First-principles data

Task: estimate the DFT-HSE06 result for a (111)-oriented orthorhombic InWO4 surface [Cmmm] (top layer O, then O and InW, from the bulk band edges).
Answer: conduction band minimum below the vacuum level 3.6 eV

Task: estimate the DFT-r2SCAN result for a (0001)-oriented rhombohedral SrHf(BO3)2 surface [R-3] (top layer half a plane of Sr, then BO3, from the bulk band edges).
Answer: conduction band minimum below the vacuum level -0.9 eV

Q: What does DFT-HSE06 give for the (10-14) surface of KSmS2 [R-3m] (ending in S over KSm, from the bulk band edges) (remark: 4f levels left out)?
A: The conduction band minimum below the vacuum level is 2.3 eV.

Q: What does DFT-r2SCAN give for a (101)-oriented tetragonal Al2GeSe surface [I-42d] (top layer half a plane of Al, then Se, from the bulk band edges)?
A: The conduction band minimum below the vacuum level is 3.5 eV.

Q: What does DFT-r2SCAN give for a (010)-oriented monoclinic AgSCN surface (top layer S, then C, from the bulk band edges)?
A: The conduction band minimum below the vacuum level is 3.4 eV.

Q: What does DFT-r2SCAN give for a (100)-oriented orthorhombic HoCuS2 surface [Pnma] (top layer S, then Ho, from the bulk band edges) (remark: 4f levels left out)?
A: The conduction band minimum below the vacuum level is 3.8 eV.

Q: What does DFT-r2SCAN give for a (100)-oriented orthorhombic Ge3O4 surface [Pbam] (top layer GeO, then O, from the bulk band edges)?
A: The conduction band minimum below the vacuum level is 3.9 eV.

Q: What does DFT-r2SCAN give for a (211)-oriented cubic ThRu4P12 surface [Im-3] (top layer Ru (out of ThRu2), then P, from the bulk band edges)?
A: The conduction band minimum below the vacuum level is 3.8 eV.